Simulation summary

Task: estimate the GGA-PBEsol result for Al2Se2Te in I4_1md, no. 109 (-4.5% axial strain in the [100] direction).
Answer: volume 27.2 A^3/atom

Task: estimate the GGA-PBEsol result for In3GaAs3Sb in Cm, no. 8.
Answer: volume 28.2 A^3/atom

Task: estimate the r²SCAN result for Ga2Ti6N in I4/mmm, no. 139.
Answer: volume 14.8 A^3/atom

Q: What does r²SCAN give for GeSi4 in R-3m?
A: The volume is 20.6 A^3/atom.

Task: estimate the r2SCAN+rVV10 result for Ga2Tl2S3Se in Cm, no. 8.
Answer: volume 25.8 A^3/atom

Q: What does LAK give for BeBa3N2Se in P4/mmm, no. 123?
A: The volume is 26.4 A^3/atom.

Q: What does Stillinger-Weber (force field) give for Hg4STe3 in P3m1, no. 156?
A: The volume is 31.3 A^3/atom.

Task: estimate the r²SCAN result for Cs2NaIrF6 in Fm-3m.
Answer: volume 16.7 A^3/atom